DFT results

Q: What does DFT (r2SCAN) give for one hydrogen atom introduced into the amorphous TaC structure (mean over cells, at the most stable site) (remark: a learned potential made the glass)?
A: The r_min from H to the host is 1.98 Å and the coordination number of H is 3.3.